- Ti4RhPt3 (Pm): r2SCAN meta-GGA formation energy per atom -0.95 eV per atom